Relaxed structures from a DFT study of interstitial O near the interface of Hf0.5Zr0.5O2/SiO2 on Si(001)

They can include metastable forms and reference structures, such as a clean host or a free molecule. Learned potentials proposed many of the starting structures, and made any amorphous part.

A periodic cell (H4Hf17O131Si122Zr16), relaxed in r2SCAN:
290
Lattice="10.8885 0 0 0 10.8885 0 1.0861 -0.355 38.0228" pbc="T T T"
O 2.868 2.736 0.158
O 8.33 8.122 0.209
Si 4.049 3.86 0.279
Si 9.478 9.274 0.251
Si 1.606 1.736 0.413
Si 2.023 7.053 0.37
Si 4.123 9.396 0.418
Si 7.219 6.972 0.49
Si 7.528 1.803 0.561
Si 9.201 3.584 0.6
Si 0.259 8.153 1.535
Si 2.844 0.059 1.614
Si 5.692 2.787 1.649
Si 8.504 0.026 1.709
Si 3.047 5.469 1.718
Si 5.651 8.198 1.741
Si 8.327 5.389 1.795
Si 0.117 2.768 1.853
Si 4.289 1.386 2.975
Si 9.802 6.802 2.995
Si 1.544 9.536 2.995
Si 7.052 9.579 3.042
Si 1.579 4.164 3.067
Si 4.358 6.81 3.128
Si 9.797 1.301 3.194
Si 6.943 4.11 3.156
Si 5.646 0.033 4.383
Si 2.945 2.746 4.378
Si 8.363 2.713 4.441
Si 0.232 5.497 4.439
Si 2.925 8.196 4.386
Si 8.42 8.173 4.369
Si 5.661 5.472 4.534
Si 0.272 10.842 4.494
Si 1.621 1.379 5.79
Si 6.993 1.372 5.785
Si 4.267 4.088 5.807
Si 9.75 4.098 5.774
Si 7.071 6.843 5.806
Si 1.583 6.853 5.786
Si 4.299 9.549 5.763
Si 9.748 9.504 5.799
Si 8.373 0.005 7.117
Si 0.228 2.735 7.136
Si 5.649 2.735 7.15
Si 2.926 5.482 7.14
Si 5.671 8.195 7.141
Si 2.965 0.024 7.164
Si 8.409 5.457 7.164
Si 0.218 8.166 7.173
Si 4.322 1.382 8.537
Si 9.729 1.367 8.481
Si 1.575 4.126 8.494
Si 7.018 4.091 8.502
Si 4.305 6.818 8.506
Si 9.755 6.815 8.547
Si 1.585 9.537 8.509
Si 7.031 9.558 8.505
Si 11.067 -0.01 9.847
Si 2.96 2.796 9.85
Si 5.696 0.022 9.887
Si 8.363 2.711 9.863
Si 5.672 5.454 9.869
Si 11.114 5.45 9.895
Si 2.959 8.19 9.88
Si 8.367 8.191 9.882
Si 1.574 1.381 11.098
Si 9.701 4.089 11.204
Si 1.592 6.828 11.239
Si 6.998 6.836 11.235
Si 4.364 9.532 11.234
Si 7.037 1.361 11.292
Si 4.343 4.106 11.273
Si 9.724 9.536 11.277
Si 2.976 0.098 12.445
Si 11.07 2.681 12.489
Si 3.001 5.523 12.603
Si 8.366 5.483 12.571
Si 11.094 8.164 12.616
Si 8.306 -0.049 12.728
Si 5.682 2.713 12.675
Si 5.69 8.174 12.681
Si 1.6 4.046 13.718
Si 1.642 9.621 13.758
Si 9.864 1.22 13.89
Si 4.297 1.31 13.984
Si 7.016 4.156 13.968
Si 9.733 6.795 13.985
Si 4.247 6.907 14.088
Si 7.012 9.475 14.208
Si 2.653 2.529 15.124
Si 11.006 5.168 15.076
Si 0.564 0.2 15.275
Si 3.268 8.783 15.263
Si 5.108 10.403 15.297
Si 5.853 5.721 15.4
O 10.004 3.928 15.511
Si 8.233 7.83 15.519
O 1.593 1.39 15.643
Si 8.423 3.564 15.761
O 6.958 6.854 15.765
H 0.881 5.785 16.183
O 8.22 2.115 16.496
O 3.047 3.341 16.458
O 11.222 10.226 16.627
H 5.38 -0.055 16.695
O 2.486 8.62 16.713
O 5.135 5.238 16.755
O 7.838 4.419 16.988
O 8.927 8.05 16.985
Si 1.301 9.324 17.606
Si 7.798 2.854 17.998
Si 2.559 3.38 18.014
O 10.072 5.87 18.006
O 1.031 3.925 18.095
O 6.139 3.164 18.213
Si 5.268 4.51 18.207
Si 9.801 7.443 18.234
O 11.233 8.21 18.259
O 2.681 1.876 18.577
O 9.282 3.37 18.706
O 3.719 4.281 18.705
Si 10.491 4.452 18.718
O 2.013 10.226 18.732
O 7.638 1.481 18.922
O 5.978 5.506 19.281
Si 2.09 0.745 19.553
O 9.022 7.702 19.654
O 0.575 1.217 19.902
O 6.675 10.109 19.984
Si 7.56 0.596 20.229
O 10.811 4.821 20.258
O 9.124 0.21 20.555
Si 6.398 5.201 20.814
O 2.963 0.586 20.894
Si 10.403 1.007 21.081
O 7.855 4.598 21.143
Si 9.243 8.003 21.241
Hf 6.037 8.828 21.306
O 5.319 4.161 21.476
O 6.374 6.689 21.491
O 10.435 8.963 21.547
O 7.062 1.266 21.622
O 3.303 5.761 21.709
Zr 9.765 4.465 21.831
O 10.079 2.408 21.912
O 4.185 8.249 21.943
O 7.896 8.59 22.045
O 9.397 6.619 22.128
O 2.876 3.15 22.195
Si 3.926 4.362 22.233
O 1.59 7.68 22.184
O 11.089 0.287 22.371
Si 3.06 7.184 22.415
O 5.444 10.287 22.586
Hf 3.171 1.049 22.805
Zr 0.722 9.227 23.137
O 11.337 4.8 23.182
Zr 7.613 6.628 23.337
O 2.614 9.973 23.309
Hf 6.613 0.88 23.514
O 4.917 1.952 23.593
O 1.631 1.823 23.786
O 3.876 4.584 23.897
O 6.489 5.01 23.862
Hf 10.47 1.551 23.972
O 8.446 1.971 24.014
O 8.892 4.866 23.964
O 3.372 7.192 24.09
O 5.91 7.608 24.09
Zr 4.479 9.2 24.146
Hf 1.88 3.833 24.217
O 11.503 7.836 24.715
Zr 10.457 6.028 24.768
O 8.74 7.451 24.826
O 10.654 10.636 24.788
O 6.283 10.167 24.896
Hf 5.066 5.932 25.029
O 3.742 0.335 25.105
Zr 7.551 3.615 25.062
O 11.014 3.078 25.301
O 1.418 5.477 25.51
O 6.608 1.689 25.556
Zr 4.568 2.217 25.762
O 2.726 3.022 25.962
O 5.619 4.033 25.987
Hf 2.178 7.319 26.056
O 3.739 8.765 26.072
O 6.725 6.282 26.375
O 3.794 6.041 26.566
O 8.656 9.74 26.57
O 9.807 5.994 26.656
Zr 6.86 -0.245 26.775
Hf 8.327 7.579 26.826
Hf 10.558 10.437 26.829
O 1.484 0.784 26.92
O 1.295 9.12 26.923
O 8.022 3.745 26.973
Zr 3.057 10.474 26.951
O 9.955 1.464 27.11
Hf 0.947 2.722 27.196
O 4.741 0.89 27.395
O 6.535 8.809 27.615
Zr 6.516 4.923 27.944
O 1.905 6.865 28.1
O 9.983 7.919 28.102
O 7.306 1.132 28.23
O 10.412 3.918 28.265
O 2.254 3.76 28.395
Hf 8.9 2.501 28.452
O 4.916 3.656 28.506
Zr 3.375 5.468 28.553
O 8.047 6.169 28.611
Hf 9.978 5.859 28.813
O 5.228 6.407 28.922
O 2.8 9.691 28.944
O 10.629 10.33 28.931
Zr 0.845 8.509 29.047
Zr 5.627 1.869 29.257
O 0.923 1.861 29.437
Hf 5.794 8.335 29.448
O 7.31 3.455 29.474
O 5.426 10.467 29.723
O 3.743 1.49 29.959
O 11.086 6.927 30.204
Hf 2.368 2.95 30.276
O 9.263 1.866 30.353
O 2.921 5.09 30.455
O 7.398 8.202 30.451
Hf 3.62 10.351 30.588
Zr 10.899 0.482 30.663
O 9.559 4.666 30.81
O 4.438 8.466 30.974
O 0.934 9.357 30.975
O 5.854 2.502 31.329
Zr 7.931 3.241 31.48
O 1.99 0.857 31.689
O 1.06 3.676 31.727
Si 10.59 4.501 32.031
Si 7.726 8.413 32.016
O 3.508 3.356 32.158
O 7.095 4.953 32.158
Hf 11.178 7.858 32.212
O 2.411 7.212 32.34
O 9.187 7.858 32.29
O 9.898 0.108 32.393
O 7.477 9.962 32.388
Zr 2.527 5.173 32.548
Si 4.847 2.593 32.603
O 7.812 1.711 32.74
O 11.235 5.811 32.712
O 3.238 9.835 32.783
O 6.523 7.606 32.852
Si 8.418 0.248 33.017
O 4.293 1.115 33.011
O 4.752 5.951 33.047
Hf 4.079 7.954 33.024
Si 2.779 0.473 33.077
O 9.781 3.594 33.151
Si 6.398 5.954 33.181
O 5.453 3.327 33.934
O 11.221 8.713 34.011
O 1.951 0.777 34.4
O 2.447 5.213 34.52
O 8.259 0.06 34.643
O 7.209 5.841 34.597
Si 10.001 3.44 34.804
O 3.434 7.635 34.9
O 11.525 2.884 35.158
O 8.811 2.51 35.347
O 9.281 7.469 35.337
O 3.5 2.55 35.428
O 9.658 4.911 35.374
Si 10.777 8.145 35.441
Si 1.972 1.957 35.52
Si 5.126 2.81 35.457
Si 2.465 6.477 35.526
Si 7.823 1.249 35.642
O 6.213 1.586 35.622
Si 8.509 6.061 35.554
O 11.847 6.999 35.843
O 5.451 3.821 36.703
O 10.817 9.239 36.682
O 1.88 1.273 36.994
O 2.9 5.904 36.992
O 8.17 0.791 37.149
O 7.888 5.999 37.061
H 5.861 9.615 37.235
H 10.784 3.658 37.3
O 4.124 7.908 37.972

A periodic cell (H4Hf17O131Si122Zr16, charge -2), relaxed in r2SCAN:
290
Lattice="10.8885 0 0 0 10.8885 0 1.0861 -0.355 38.0228" pbc="T T T"
O 2.879 2.727 0.133
O 8.344 8.108 0.185
Si 4.057 3.854 0.291
Si 9.486 9.267 0.262
Si 1.618 1.73 0.426
Si 2.031 7.048 0.383
Si 4.131 9.385 0.43
Si 7.229 6.968 0.503
Si 7.534 1.796 0.577
Si 9.209 3.575 0.611
Si 0.269 8.149 1.547
Si 2.854 0.051 1.624
Si 8.512 0.017 1.72
Si 5.699 2.782 1.66
Si 3.055 5.462 1.728
Si 8.339 5.384 1.804
Si 5.663 8.193 1.753
Si 0.131 2.763 1.862
Si 4.3 1.378 2.989
Si 9.815 6.794 3.009
Si 1.558 9.529 3.01
Si 1.591 4.156 3.083
Si 4.372 6.8 3.14
Si 7.064 9.571 3.059
Si 9.812 1.292 3.203
Si 6.957 4.103 3.168
Si 5.66 0.026 4.398
Si 2.959 2.739 4.394
Si 2.942 8.188 4.401
Si 8.435 8.167 4.385
Si 8.379 2.705 4.453
Si 0.246 5.49 4.455
Si 5.677 5.465 4.549
Si 0.286 10.836 4.508
Si 1.638 1.37 5.808
Si 7.012 1.363 5.8
Si 4.284 4.079 5.822
Si 9.766 4.089 5.79
Si 1.6 6.845 5.803
Si 7.089 6.835 5.822
Si 4.316 9.541 5.781
Si 9.767 9.497 5.816
Si 8.394 -0.001 7.136
Si 2.985 0.018 7.183
Si 0.244 2.725 7.155
Si 5.668 2.727 7.163
Si 2.944 5.471 7.157
Si 8.429 5.45 7.18
Si 0.238 8.159 7.189
Si 5.693 8.191 7.16
Si 9.75 1.357 8.508
Si 1.595 4.113 8.514
Si 7.04 4.082 8.517
Si 4.327 6.809 8.521
Si 1.602 9.531 8.527
Si 7.059 9.548 8.528
Si 4.346 1.377 8.556
Si 9.775 6.807 8.566
Si 5.731 0.023 9.904
Si 11.092 -0.025 9.871
Si 8.383 2.708 9.883
Si 2.981 2.781 9.869
Si 5.695 5.447 9.883
Si 11.13 5.436 9.912
Si 2.981 8.182 9.89
Si 8.402 8.186 9.907
Si 1.579 1.394 11.123
Si 9.732 4.071 11.233
Si 1.615 6.815 11.249
Si 4.389 9.531 11.24
Si 7.076 1.348 11.323
Si 4.367 4.1 11.288
Si 7.032 6.819 11.253
Si 9.732 9.54 11.317
Si 2.995 0.091 12.434
Si 11.049 2.621 12.517
Si 3.025 5.518 12.613
Si 8.379 5.45 12.597
Si 11.129 8.155 12.626
Si 5.73 2.733 12.683
Si 5.715 8.17 12.678
Si 8.416 0.014 12.764
Si 1.587 4.044 13.689
Si 1.665 9.63 13.771
Si 4.319 1.322 13.962
Si 7.074 4.12 14.046
Si 9.758 6.775 13.996
Si 9.69 1.471 14.101
Si 4.289 6.895 14.104
Si 7.051 9.503 14.162
Si 2.644 2.524 15.086
Si 11.052 5.168 15.112
Si 0.514 0.231 15.161
Si 3.293 8.778 15.217
Si 5.128 10.394 15.254
Si 5.902 5.708 15.36
Si 8.236 7.848 15.485
O 1.607 1.374 15.603
Si 8.618 3.237 15.636
O 10.136 3.964 15.73
O 6.984 6.859 15.783
H 0.989 5.867 16.132
O 3.033 3.342 16.436
O 8.33 1.935 16.647
O 11.214 10.259 16.564
H 5.394 -0.071 16.658
O 5.156 5.268 16.734
O 2.506 8.651 16.69
O 7.872 4.207 16.815
O 8.91 8.112 16.973
Si 1.296 9.372 17.52
Si 7.804 2.88 17.942
Si 2.552 3.417 17.979
O 10.065 5.93 17.97
O 1.029 3.965 18.109
O 6.13 3.178 18.199
Si 5.266 4.517 18.155
Si 9.809 7.506 18.186
O 11.236 8.27 18.235
O 2.67 1.929 18.596
O 3.716 4.316 18.677
Si 10.474 4.512 18.665
O 1.998 10.262 18.687
O 9.235 3.478 18.786
O 7.631 1.591 19.031
O 5.985 5.506 19.258
Si 2.063 0.765 19.505
O 9.047 7.725 19.646
O 11.434 1.228 19.883
O 6.651 10.152 20.01
O 10.817 4.913 20.222
Si 7.545 0.638 20.257
O 9.096 0.208 20.606
Si 6.347 5.217 20.792
O 2.922 0.598 20.873
Si 10.391 1.017 21.066
Si 9.243 8.008 21.226
O 7.806 4.7 21.258
Hf 6.009 8.841 21.284
O 5.281 4.164 21.46
O 6.273 6.702 21.481
O 10.397 8.998 21.587
O 7.046 1.277 21.672
Zr 9.773 4.481 21.748
O 3.271 5.778 21.709
O 10.064 2.419 21.907
O 4.151 8.275 21.965
O 7.863 8.549 22.012
O 9.427 6.635 22.142
O 2.838 3.165 22.187
Si 3.892 4.374 22.217
O 1.559 7.695 22.197
O 11.109 0.317 22.36
Si 3.03 7.199 22.416
O 5.434 10.28 22.597
Hf 3.135 1.057 22.765
Zr 0.703 9.254 23.142
O 11.308 4.789 23.162
Zr 7.582 6.573 23.256
O 2.603 9.992 23.321
Hf 6.583 0.875 23.529
O 4.878 1.942 23.597
O 1.624 1.833 23.797
Hf 10.454 1.573 23.947
O 3.851 4.589 23.887
O 6.457 4.987 23.873
O 8.43 1.962 24.039
O 8.868 4.851 23.959
O 3.34 7.195 24.094
O 5.888 7.583 24.08
Zr 4.465 9.189 24.142
Hf 1.858 3.843 24.205
Zr 10.421 6.043 24.718
O 11.466 7.859 24.719
O 10.636 -0.231 24.781
O 8.68 7.424 24.79
O 6.264 10.149 24.911
Hf 5.047 5.931 25.027
O 3.733 0.326 25.14
Zr 7.541 3.614 25.056
O 10.995 3.078 25.3
O 1.381 5.49 25.483
O 6.579 1.686 25.565
Zr 4.539 2.215 25.755
O 2.704 3.037 25.964
O 5.599 4.031 26.005
Hf 2.145 7.32 26.046
O 3.716 8.754 26.077
O 6.688 6.289 26.387
O 3.758 6.033 26.562
O 9.782 6.005 26.626
O 8.642 9.738 26.556
Zr 6.848 -0.241 26.774
Hf 8.305 7.57 26.787
Hf 10.543 10.441 26.817
O 1.472 0.786 26.928
O 1.278 9.126 26.926
O 8.004 3.746 26.976
Zr 3.047 10.469 26.954
O 9.942 1.465 27.119
Hf 0.931 2.724 27.184
O 4.723 0.904 27.412
O 6.517 8.818 27.619
Zr 6.495 4.92 27.942
O 1.87 6.859 28.094
O 9.966 7.921 28.084
O 7.295 1.134 28.236
O 10.399 3.924 28.255
O 2.234 3.763 28.395
Hf 8.885 2.508 28.452
O 4.894 3.666 28.529
Zr 3.352 5.473 28.548
O 8.034 6.164 28.602
Hf 9.964 5.87 28.788
O 5.205 6.414 28.921
O 10.61 10.333 28.929
Zr 11.709 8.512 29.043
O 2.785 9.681 28.956
Zr 5.61 1.871 29.257
O 0.909 1.864 29.445
Hf 5.782 8.336 29.447
O 7.294 3.456 29.477
O 5.413 10.469 29.73
O 3.727 1.488 29.965
O 11.059 6.931 30.197
Hf 2.358 2.954 30.274
O 9.25 1.867 30.352
O 2.9 5.095 30.455
O 7.384 8.198 30.454
Hf 3.607 10.35 30.593
Zr 10.885 0.483 30.661
O 9.548 4.658 30.809
O 4.43 8.466 30.979
O 0.912 9.356 30.976
O 5.842 2.502 31.332
Zr 7.92 3.242 31.48
O 1.977 0.849 31.692
O 1.051 3.671 31.729
Si 10.578 4.495 32.03
Si 7.714 8.412 32.018
O 3.501 3.358 32.156
O 7.086 4.956 32.16
Hf 11.167 7.856 32.215
O 2.4 7.211 32.339
O 9.176 7.858 32.29
O 9.886 0.11 32.393
O 7.468 9.962 32.388
Si 4.836 2.593 32.608
Zr 2.515 5.17 32.551
O 7.8 1.709 32.734
O 11.225 5.807 32.705
O 3.227 9.832 32.786
O 6.514 7.607 32.858
Si 8.407 0.249 33.021
O 4.28 1.112 33.004
O 4.746 5.95 33.048
Hf 4.068 7.95 33.029
Si 2.766 0.47 33.081
O 9.774 3.59 33.153
Si 6.393 5.953 33.189
O 5.446 3.322 33.936
O 11.209 8.711 34.01
O 1.942 0.773 34.404
O 2.446 5.215 34.518
O 8.25 0.061 34.643
O 7.205 5.84 34.6
Si 9.997 3.437 34.81
O 3.426 7.633 34.898
O 11.523 2.879 35.152
O 8.803 2.506 35.338
O 9.275 7.466 35.327
O 3.495 2.55 35.416
O 9.653 4.91 35.368
Si 10.77 8.143 35.447
Si 1.97 1.951 35.531
Si 5.122 2.808 35.467
Si 2.461 6.474 35.536
O 6.208 1.581 35.617
Si 8.504 6.06 35.566
Si 7.819 1.246 35.655
O 11.838 6.989 35.826
O 5.455 3.82 36.703
O 10.823 9.233 36.681
O 1.886 1.267 36.997
O 2.898 5.905 36.994
O 7.888 5.996 37.066
O 8.174 0.791 37.152
H 5.865 9.601 37.24
H 10.777 3.635 37.3
O 4.137 7.895 37.965

A periodic cell (H4Hf17O131Si122Zr16, charge +1, net moment 1 μB), relaxed in r2SCAN:
290
Lattice="10.8885 0 0 0 10.8885 0 1.0861 -0.355 38.0228" pbc="T T T"
O 2.857 2.759 0.162
O 8.326 8.139 0.212
Si 9.475 9.288 0.236
Si 4.043 3.877 0.264
Si 1.601 1.749 0.404
Si 2.023 7.066 0.36
Si 4.121 9.413 0.392
Si 7.529 1.819 0.546
Si 7.218 6.983 0.478
Si 9.203 3.603 0.577
Si 0.258 8.17 1.532
Si 2.846 0.075 1.604
Si 5.691 2.804 1.64
Si 8.503 0.044 1.703
Si 3.048 5.486 1.718
Si 5.648 8.219 1.725
Si 0.111 2.789 1.844
Si 8.332 5.403 1.786
Si 4.287 1.404 2.958
Si 9.801 6.819 2.98
Si 1.544 9.555 2.979
Si 7.048 9.599 3.024
Si 6.941 4.129 3.139
Si 1.575 4.182 3.052
Si 4.357 6.835 3.113
Si 9.795 1.32 3.18
Si 5.646 0.054 4.373
Si 8.36 2.732 4.429
Si 2.943 2.765 4.366
Si 0.23 5.516 4.431
Si 2.924 8.219 4.377
Si 8.417 8.194 4.356
Si 0.272 -0.026 4.48
Si 5.661 5.494 4.518
Si 4.296 9.574 5.748
Si 1.617 1.399 5.771
Si 6.992 1.394 5.769
Si 4.265 4.113 5.784
Si 9.744 4.118 5.755
Si 1.579 6.876 5.771
Si 7.066 6.867 5.785
Si 9.747 9.529 5.779
Si 8.376 0.031 7.103
Si 0.221 2.753 7.118
Si 5.646 2.764 7.129
Si 2.925 5.502 7.123
Si 8.405 5.48 7.141
Si 5.67 8.219 7.126
Si 2.961 0.047 7.15
Si 0.215 8.193 7.157
Si 4.316 1.414 8.51
Si 9.728 1.391 8.471
Si 1.567 4.145 8.466
Si 7.016 4.121 8.478
Si 4.3 6.843 8.486
Si 9.744 6.844 8.519
Si 1.575 9.568 8.495
Si 7.035 9.582 8.48
Si 11.064 0.012 9.843
Si 5.699 0.053 9.848
Si 2.944 2.812 9.824
Si 8.361 2.751 9.841
Si 5.67 5.485 9.849
Si 11.109 5.475 9.861
Si 2.954 8.216 9.86
Si 8.371 8.219 9.861
Si 1.551 1.425 11.095
Si 4.317 4.141 11.229
Si 9.706 4.126 11.18
Si 1.562 6.868 11.206
Si 6.992 6.877 11.21
Si 4.358 9.575 11.192
Si 7.033 1.393 11.25
Si 9.703 9.569 11.271
Si 2.966 0.117 12.413
Si 11.056 2.716 12.478
Si 8.376 5.532 12.538
Si 5.635 2.721 12.608
Si 2.982 5.553 12.571
Si 11.076 8.182 12.611
Si 8.33 0.029 12.687
Si 5.695 8.231 12.654
Si 1.582 4.095 13.702
Si 1.654 9.625 13.736
Si 7.001 4.157 13.845
Si 9.784 1.356 13.938
Si 4.274 1.336 13.954
Si 9.711 6.823 14.005
Si 4.186 7.012 13.981
Si 7.019 9.572 14.149
Si 2.635 2.562 15.096
Si 11.037 5.226 15.102
Si 0.548 0.229 15.207
Si 3.281 8.807 15.261
Si 5.106 10.438 15.27
Si 8.203 7.942 15.493
O 1.578 1.421 15.607
Si 8.501 3.618 15.613
O 10.097 3.966 15.647
O 6.79 7.11 15.653
Si 6.496 5.513 15.757
H 0.929 5.885 16.173
O 3.048 3.355 16.444
O 7.88 4.932 16.433
O 8.126 2.339 16.551
O 11.201 10.27 16.581
H 5.379 -0.005 16.665
O 2.463 8.652 16.688
O 5.274 5.281 16.793
O 8.866 8.059 16.992
Si 1.272 9.369 17.565
Si 2.568 3.383 17.998
O 10.076 5.907 18.018
Si 7.845 2.679 18.132
O 1.042 3.952 18.098
O 6.365 3.353 18.232
Si 9.776 7.484 18.232
O 11.197 8.262 18.227
Si 5.307 4.577 18.261
O 2.674 1.892 18.587
O 9.21 3.469 18.592
O 3.772 4.245 18.685
Si 10.499 4.489 18.701
O 1.987 10.255 18.702
O 7.616 1.327 18.942
O 5.942 5.568 19.367
Si 2.079 0.75 19.554
O 9.012 7.715 19.664
O 11.453 1.23 19.913
O 6.69 10.007 20.014
Si 7.576 0.464 20.298
O 10.766 4.755 20.26
O 9.157 0.161 20.559
O 2.952 0.571 20.892
Si 6.408 5.171 20.876
Si 10.42 0.979 21.11
O 7.858 4.521 21.12
Si 9.231 7.977 21.262
Hf 6.025 8.759 21.366
O 5.32 4.117 21.496
O 7.079 1.193 21.642
O 6.402 6.643 21.572
O 10.432 8.923 21.58
O 3.302 5.717 21.729
O 10.066 2.374 21.929
Zr 9.756 4.438 21.875
O 4.169 8.199 21.943
O 9.368 6.577 22.122
O 7.9 8.568 22.09
O 2.875 3.11 22.21
O 1.577 7.629 22.214
Si 3.925 4.32 22.257
O 11.107 0.255 22.388
Si 3.05 7.14 22.438
O 5.433 10.247 22.612
Hf 3.166 1.012 22.815
O 11.34 4.771 23.199
Zr 0.72 9.186 23.166
O 2.613 9.934 23.317
Zr 7.629 6.624 23.406
Hf 6.61 0.836 23.554
O 4.918 1.911 23.603
O 1.632 1.787 23.806
O 3.878 4.543 23.918
O 6.497 4.987 23.873
Hf 10.47 1.515 24.001
O 8.443 1.94 24.028
O 8.896 4.848 23.989
O 3.377 7.157 24.109
O 5.908 7.594 24.111
Hf 1.879 3.797 24.238
Zr 4.465 9.175 24.181
O 11.515 7.797 24.743
Zr 10.47 5.99 24.814
O 10.649 10.596 24.802
O 8.776 7.444 24.863
O 6.281 10.136 24.921
Hf 5.067 5.9 25.043
O 3.739 0.298 25.116
Zr 7.547 3.585 25.079
O 11.013 3.051 25.315
O 1.431 5.439 25.537
O 6.606 1.658 25.573
Zr 4.564 2.188 25.776
O 2.725 2.987 25.98
O 5.618 4.002 25.994
Hf 2.186 7.288 26.085
O 3.739 8.736 26.1
O 6.741 6.248 26.371
O 3.806 6.013 26.585
O 8.65 9.72 26.597
O 9.814 5.959 26.689
Zr 6.851 10.612 26.808
O 1.478 0.756 26.929
Hf 8.33 7.56 26.861
O 1.294 9.092 26.942
Hf 10.554 10.408 26.852
O 8.025 3.718 26.983
Zr 3.049 10.449 26.974
O 9.952 1.438 27.118
Hf 0.946 2.695 27.221
O 4.737 0.863 27.406
O 6.538 8.767 27.628
Zr 6.519 4.899 27.956
O 1.915 6.84 28.122
O 9.983 7.894 28.122
O 7.305 1.107 28.246
O 10.412 3.889 28.283
O 2.255 3.733 28.412
Hf 8.9 2.473 28.466
O 4.917 3.632 28.51
Zr 3.381 5.437 28.573
O 8.044 6.148 28.625
Hf 9.975 5.829 28.84
O 5.235 6.375 28.936
O 10.625 10.306 28.946
O 2.793 9.672 28.961
Zr 0.847 8.484 29.065
Zr 5.625 1.851 29.268
O 0.921 1.833 29.44
O 7.31 3.435 29.481
Hf 5.796 8.304 29.464
O 5.427 10.438 29.723
O 3.744 1.467 29.969
O 11.09 6.9 30.22
Hf 2.363 2.921 30.292
O 9.263 1.848 30.367
O 2.925 5.062 30.471
O 7.404 8.181 30.461
Hf 3.626 10.329 30.598
Zr 10.896 0.458 30.678
O 9.555 4.652 30.815
O 4.434 8.441 30.982
O 0.927 9.336 30.989
O 5.85 2.485 31.333
Zr 7.927 3.223 31.49
O 1.988 0.839 31.695
O 1.052 3.656 31.734
Si 10.584 4.484 32.037
Si 7.724 8.393 32.028
O 3.498 3.329 32.173
O 7.089 4.936 32.16
Hf 11.175 7.835 32.222
O 2.407 7.189 32.348
O 9.184 7.835 32.307
O 9.892 0.091 32.405
O 7.473 9.942 32.398
Si 4.842 2.572 32.607
Zr 2.522 5.152 32.559
O 7.801 1.692 32.748
O 11.231 5.788 32.725
O 3.235 9.816 32.787
O 6.515 7.587 32.857
Si 8.41 0.23 33.025
O 4.295 1.092 33.017
Hf 4.076 7.934 33.031
Si 2.778 0.453 33.083
O 4.745 5.93 33.057
O 9.767 3.577 33.151
Si 6.392 5.935 33.184
O 5.453 3.312 33.932
O 11.227 8.703 34.013
O 1.949 0.762 34.405
O 2.437 5.199 34.532
O 7.207 5.826 34.599
O 8.25 0.047 34.651
Si 9.992 3.429 34.802
O 3.429 7.623 34.907
O 11.517 2.872 35.153
O 9.28 7.462 35.338
O 3.495 2.544 35.429
O 8.802 2.502 35.352
O 9.656 4.902 35.373
Si 10.775 8.139 35.439
Si 1.966 1.95 35.513
Si 5.12 2.803 35.453
Si 8.509 6.053 35.548
Si 2.457 6.468 35.529
Si 7.814 1.241 35.642
O 6.203 1.58 35.633
O 11.842 6.996 35.857
O 5.445 3.827 36.691
O 10.813 9.245 36.671
O 1.872 1.276 36.993
O 2.897 5.9 36.998
O 7.889 5.999 37.058
O 8.162 0.786 37.151
H 5.849 9.629 37.203
H 10.794 3.683 37.284
O 4.119 7.922 37.963
